First-principles data

Crystal  Space group  System  Functional  Remark  Work function [eV]
MnFe2Pt  I4/mmm  (100) surface, 7.2 Å film  HSE06  not the ground state  4.01
Mg4NiAu2  R-3m  (10-10) surface, 5.2 Å film  vdW-DF-cx  -  3.35
Sr3AuIn3Ge2  P-62m, no. 189  (10-10) surface plane, 6.5-Å-thick slab  PBEsol  -  3.14
Hf2PdGe2  P4/mbm, no. 127  (100) surface plane, 13.1-Å-thick slab  r²SCAN  -  3.57
HfZr2TiS8  -  neutral sulfur vacancy (VS) (site 1 of 8) in a sheet, 36-atom supercell  vdW-DF2  -  5.48
IrRh4  -  film with its surfaces parallel to the (110) planes, ~8 Å thick ({210} of the parent cubic lattice), outermost Rh replaced by Cu  r²SCAN  -  4.66
Y5GaAl4  P4/mmm, no. 123  (110) surface plane, 7.5-Å-thick slab  LDA  -  3.89
TaNiGa  -  (110) film, about 12 Å thick, with Sn for the outermost Ga  HISS+SOC  -  4.21
Sn2Se3  R-3c, no. 167  (0001) surface plane, 13.0-Å-thick slab  PBEsol  -  4.71
La3Fe2B2N3  I4/mmm  (100) surface, 3.6 Å film  r²SCAN+rVV10  -  2.61
Ta3Nb2VC6  C2/m, no. 12  (010) surface plane, 4.7-Å-thick slab  r²SCAN  -  4.05
BaPdGe2  R-3m, no. 166  (11-20) surface plane, 12.8-Å-thick slab  vdW-DF3-opt1  -  3.48
Ti6C2O  P42/mnm, no. 136  (001) surface plane, 13.7-Å-thick slab  PBEsol  -  3.28
BaMnCoP2  -  (100) film, about 8 Å thick, with Ti for the outermost Mn  PBEsol  -  3.80
Y2ZrN3  P-3m1, no. 164  (10-10) surface plane, 11.6-Å-thick slab  r²SCAN+SOC  -  3.44
Ru3PtNi2  Pmma, no. 51  (100) surface plane, 3.7-Å-thick slab  r²SCAN  -  5.08
AgInSn2  P4/mmm, no. 123  (110) surface plane, 11.7-Å-thick slab  MS-B86bl  -  3.99
Zr2RhAu6  C2/m, no. 12  (010) surface plane, 7.7-Å-thick slab  SCAN+rVV10  -  4.69
MgIrZn2  I4/mmm, no. 139  (100) surface plane, 3.8-Å-thick slab  r²SCAN+SOC  -  3.14
YRh2Ga2  P4/nmm  (100) surface, 8.4 Å film  r²SCAN+SOC  -  4.01
HgBiAs  -  film with its surfaces parallel to the (11-20) planes, ~8 Å thick, outermost Hg replaced by In  HSE12s  doubtful: this k-mesh is coarse for a metal  3.88
CaScZnGa  F-43m  (110) surface, 4.9 Å film  r²SCAN  -  2.78
Pd2B  Pnnm, no. 58  (010) surface plane, 12.7-Å-thick slab  r²SCAN+SOC  -  4.49
ZrAg2  I4/mmm  (100) surface, 5.3 Å film  LDA  -  3.98